When an m-HfO2 (010) slab in vacuum (P21/c, 6 cation layers) (with 2 × (O replaced by NH) on each face per 26 Å² cell) is calculated with r2SCAN+rVV10 (remark: not checked against measurements), the surface stress along the cell's 5.09 Å edge (positive if tensile) is -1.82 N/m, the surface stress perpendicular to the cell's 5.09 Å edge (positive if tensile) is 2.22 N/m and the magnitude of the shear surface stress along the cell's 5.09 Å edge is 0.75 N/m.